DFT results

| formula | symmetry | theory | estimated depth of the Ce³⁺ 5d level below the conduction band edge [eV] |
|---|---|---|---|
| CaAl2S4 | I422 | r2SCAN+U, at the ground state's structure | 1.62 |
| rhombohedral K2Y3BO4N2 | R-3m, #166 | PBEsol, at the ground state's structure | 0.43 |
| Cs3Y2I9 | C2/c | PBEsol, at the ground state's structure | 0.65 |
| LaLuB2O6 | P21/c | r2SCAN+U, at the ground state's structure | 0.75 |
| tetragonal gadolinium orthothiophosphate | I41/acd, #142 | PBEsol, at the ground state's structure | 0.40 |
| monoclinic LiGdSi2N4 | Pc, #7 | r2SCAN+U, at the ground state's structure | 0.36 |